Computed values

[DFT-PBEsol] Co4PdNi (P3m1), (11-20) surface, 3.8 Å film: mean nearest-neighbour (NN) spacing = 2.339 Å, film thickness measured between the outermost atomic centers = 2.827 Å, minimum nearest-neighbour distance = 2.233 Å
[DFT-r2SCAN] LaNi₉In₂ (P4/mbm, No. 127), (100) surface plane, 8.2 Å thick film: mean nearest-neighbour (NN) spacing = 2.465 Å, film thickness measured between the outermost atomic centers = 6.705 Å, minimum nearest-neighbour distance = 2.335 Å